Within GGA-PBEsol, polar orthorhombic HfO2 (S.G. 29, Pca21), 3.12% O site vacancies, uncompensated (monodomain (001) film under +2% biaxial epitaxial strain, Hf32O62 cell, long axis along 1, polarization (relative to fluorite) along 3) (remark: not checked against measurements) is found to have a 33 component of the piezoelectric stress tensor e of -2.17 C/m2, a 31 component of the piezoelectric stress tensor e of -2.41 C/m2, a 32 component of the piezoelectric stress tensor e of -1.63 C/m2, a 15 component of the piezoelectric stress tensor e of -0.46 C/m2 and a 24 component of the piezoelectric stress tensor e of 0.53 C/m2.

Within HSE, w-Al0.75Sc0.25N with 18.8% Si and 6.25% compensating vacancies on the cation sublattice (cell and ions relaxed to zero stress, one Al24Sc12Si9N48 SQS cell, single ferroelectric domain) (remark: not checked against measurements) is found to have a 33 component of the piezoelectric stress tensor e of 2.74 C/m2, a 31 component of the piezoelectric stress tensor e of -0.66 C/m2, a 15 component of the piezoelectric stress tensor e of -0.19 C/m2 and a substrate-clamped piezoelectric coefficient (e31,f) of -2.18 C/m2.

Within GGA-PBEsol, La-doped wurtzite AlN with La on 33.3% of cation sites ((0001) thin film under +3% biaxial strain, one quasirandom Al32La16N48 supercell, monodomain state) (remark: not checked against measurements) is found to have a 33 component of the piezoelectric stress tensor e of 1.59 C/m2, a 31 component of the piezoelectric stress tensor e of -0.70 C/m2, a 15 component of the piezoelectric stress tensor e of -0.58 C/m2 and a substrate-clamped piezoelectric coefficient (e31,f) of -1.43 C/m2.

Within LDA, polar orthorhombic ZrO2 doped with 6.25% Al (cation-site basis) with both compensating (1.56%) and uncompensated (1.56%) vacancies on the O sites (no applied stress, random alloy modelled by one Zr30Al2O62 SQS, single-domain, axis convention: 1 the longest axis, 3 parallel to P on the fluorite-referenced branch) (remark: not checked against measurements) is found to have a 33 component of the piezoelectric stress tensor e of -1.36 C/m2, a 31 component of the piezoelectric stress tensor e of -0.58 C/m2, a 32 component of the piezoelectric stress tensor e of -1.39 C/m2, a 15 component of the piezoelectric stress tensor e of -0.13 C/m2 and a 24 component of the piezoelectric stress tensor e of 0.99 C/m2.

Within r2SCAN+rVV10, w-AlN with 6.25% Zr and 2.08% compensating vacancies on the cation sublattice ((0001) thin film under +2% biaxial strain, one quasirandom Al44Zr3N48 supercell, monodomain state) (remark: not checked against measurements) is found to have a 33 component of the piezoelectric stress tensor e of 2.47 C/m2, a 31 component of the piezoelectric stress tensor e of -0.51 C/m2, a 15 component of the piezoelectric stress tensor e of -0.15 C/m2 and a substrate-clamped piezoelectric coefficient (e31,f) of -1.53 C/m2.

Mg-doped polar orthorhombic ZrO2 (Pca2₁) with Mg on 3.12% of cation sites and charge-compensating vacancies on 1.56% of O sites ((111) film with ε_xx = ε_yy = -2% in the film plane, one quasirandom Zr31MgO63 supercell, monodomain, index 1 for the long axis, index 3 for the polarization direction relative to fluorite) was studied in GGA-PBEsol (remark: not checked against measurements), where its 33 component of the piezoelectric stress tensor e equals -1.94 C/m2, its 31 component of the piezoelectric stress tensor e equals -1.05 C/m2, its 32 component of the piezoelectric stress tensor e equals -1.88 C/m2, its 15 component of the piezoelectric stress tensor e equals -0.18 C/m2 and its 24 component of the piezoelectric stress tensor e equals 0.78 C/m2.

Within r²SCAN, wurtzite AlN with Zn on 8.33% of the cation sites and Zr on 8.33% of the cation sites ((0001) film at +2% biaxial strain, one quasi-random Al40Zn4Zr4N48 cell, single domain) (remark: not checked against measurements) is found to have a 33 component of the piezoelectric stress tensor e of 2.16 C/m2, a 31 component of the piezoelectric stress tensor e of -0.50 C/m2, a 15 component of the piezoelectric stress tensor e of -0.18 C/m2 and a substrate-clamped piezoelectric coefficient (e31,f) of -1.37 C/m2.

Within LDA, Zn-doped polar orthorhombic HfO2 (Pca2₁) with Zn on 9.38% of cation sites and charge-compensating vacancies on 4.69% of O sites (no applied stress, random alloy modelled by one Hf29Zn3O61 SQS, single-domain, axis convention: 1 the longest axis, 3 parallel to P on the fluorite-referenced branch) (remark: not checked against measurements) is found to have a 33 component of the piezoelectric stress tensor e of -1.08 C/m2, a 31 component of the piezoelectric stress tensor e of -0.08 C/m2, a 32 component of the piezoelectric stress tensor e of -1.02 C/m2, a 15 component of the piezoelectric stress tensor e of 0.27 C/m2 and a 24 component of the piezoelectric stress tensor e of 0.83 C/m2.

Within LDA, polar orthorhombic ZrO2 doped with 3.12% Ca (cation-site basis) with both compensating (1.56%) and uncompensated (1.56%) vacancies on the O sites (no applied stress, random alloy modelled by one Zr31CaO62 SQS, single-domain, axis convention: 1 the longest axis, 3 parallel to P on the fluorite-referenced branch) (remark: not checked against measurements) is found to have a 33 component of the piezoelectric stress tensor e of -1.79 C/m2, a 31 component of the piezoelectric stress tensor e of -0.57 C/m2, a 32 component of the piezoelectric stress tensor e of -1.55 C/m2, a 15 component of the piezoelectric stress tensor e of -0.04 C/m2 and a 24 component of the piezoelectric stress tensor e of 0.81 C/m2.

Within r²SCAN, polar orthorhombic (Pca21) ZrO2 with Gd on 6.25% of the cation sites and compensating vacancies on 1.56% of the O sites ((111) film at 0% biaxial strain, one quasi-random Zr30Gd2O63 cell, single domain, axis 1 the long one and 3 along the polarization as counted from fluorite) (remark: not checked against measurements) is found to have a 33 component of the piezoelectric stress tensor e of -0.88 C/m2, a 31 component of the piezoelectric stress tensor e of -1.07 C/m2, a 32 component of the piezoelectric stress tensor e of -1.57 C/m2, a 15 component of the piezoelectric stress tensor e of -0.09 C/m2 and a 24 component of the piezoelectric stress tensor e of 0.85 C/m2.

Fe-doped polar orthorhombic ZrO2 (Pca2₁) with Fe on 18.8% of cation sites and charge-compensating vacancies on 4.69% of O sites (no applied stress, random alloy modelled by one Zr26Fe6O61 SQS, single-domain, axis convention: 1 the longest axis, 3 parallel to P on the fluorite-referenced branch) was studied in r²SCAN (remark: not checked against measurements), where its 33 component of the piezoelectric stress tensor e equals -2.51 C/m2, its 31 component of the piezoelectric stress tensor e equals -2.62 C/m2, its 32 component of the piezoelectric stress tensor e equals -2.33 C/m2, its 15 component of the piezoelectric stress tensor e equals -0.39 C/m2 and its 24 component of the piezoelectric stress tensor e equals 0.54 C/m2.

Within r²SCAN, Zn-doped polar orthorhombic ZrO2 (Pca2₁) with Zn on 3.12% of cation sites and charge-compensating vacancies on 1.56% of O sites ((001) film with ε_xx = ε_yy = 0% in the film plane, one quasirandom Zr31ZnO63 supercell, monodomain, index 1 for the long axis, index 3 for the polarization direction relative to fluorite) (remark: not checked against measurements) is found to have a 33 component of the piezoelectric stress tensor e of -1.31 C/m2, a 31 component of the piezoelectric stress tensor e of -1.86 C/m2, a 32 component of the piezoelectric stress tensor e of -1.89 C/m2, a 15 component of the piezoelectric stress tensor e of -0.26 C/m2 and a 24 component of the piezoelectric stress tensor e of 0.69 C/m2.

Within r²SCAN, Be-doped polar orthorhombic HfO2 (Pca2₁) with Be on 3.12% of cation sites and charge-compensating vacancies on 1.56% of O sites (no applied stress, random alloy modelled by one Hf31BeO63 SQS, single-domain, axis convention: 1 the longest axis, 3 parallel to P on the fluorite-referenced branch) (remark: not checked against measurements) is found to have a 33 component of the piezoelectric stress tensor e of -1.56 C/m2, a 31 component of the piezoelectric stress tensor e of -1.82 C/m2, a 32 component of the piezoelectric stress tensor e of -1.50 C/m2, a 15 component of the piezoelectric stress tensor e of -0.24 C/m2 and a 24 component of the piezoelectric stress tensor e of 0.54 C/m2.

Within r²SCAN, Cd-doped wurtzite ZnO with Cd on 25% of cation sites ((0001) thin film under +3% biaxial strain, one quasirandom Zn36Cd12O48 supercell, monodomain state) (remark: not checked against measurements) is found to have a 33 component of the piezoelectric stress tensor e of 1.94 C/m2, a 31 component of the piezoelectric stress tensor e of -0.43 C/m2, a 15 component of the piezoelectric stress tensor e of -0.38 C/m2 and a substrate-clamped piezoelectric coefficient (e31,f) of -1.92 C/m2.

Sc- and Nb-codoped o-ZrO2 (Pca2₁), Sc at 6.25% and Nb at 6.25% of the cation sublattice (no applied stress, random alloy modelled by one Zr28Sc2Nb2O64 SQS, single-domain, axis convention: 1 the longest axis, 3 parallel to P on the fluorite-referenced branch) was studied in GGA-PBEsol (remark: not checked against measurements), where its 33 component of the piezoelectric stress tensor e equals -1.56 C/m2, its 31 component of the piezoelectric stress tensor e equals -1.80 C/m2, its 32 component of the piezoelectric stress tensor e equals -1.85 C/m2, its 15 component of the piezoelectric stress tensor e equals -0.30 C/m2 and its 24 component of the piezoelectric stress tensor e equals 0.80 C/m2.

Within r²SCAN, Zn and Ti co-doped wurtzite GaN (12.5% and 12.5% of cation sites, respectively) (cell and ions relaxed to zero stress, one Ga36Zn6Ti6N48 SQS cell, single ferroelectric domain) (remark: not checked against measurements) is found to have a 33 component of the piezoelectric stress tensor e of 0.90 C/m2, a 31 component of the piezoelectric stress tensor e of -0.41 C/m2, a 15 component of the piezoelectric stress tensor e of -0.21 C/m2 and a substrate-clamped piezoelectric coefficient (e31,f) of -0.70 C/m2.